Task: estimate the r2SCAN result for the Y-Ni compound Y₂Ni (C2/m, monoclinic).
Answer: heat of formation -0.3 eV atom⁻¹

Task: estimate the r2SCAN result for a (110)-oriented surface of HgCu₂SiTeS₃ (Cm, monoclinic) (remark: may be polar).
Answer: surface energy σ 0.4 J/m^2

Task: estimate the r2SCAN+U result for lutetium copper molybdenum oxide (Lu₂₄Cu₇MoO₄₈) (P1, triclinic).
Answer: heat of formation -3.2 eV atom⁻¹

Task: estimate the r2SCAN result for magnesium manganese niobium oxide (Mg₂Mn₂Nb₂O₉) (P-3c1, trigonal).
Answer: volumetric mass density 4.85 g/cm^3, energy relative to competing phases -3 meV/atom and cohesion energy 5.94 eV atom⁻¹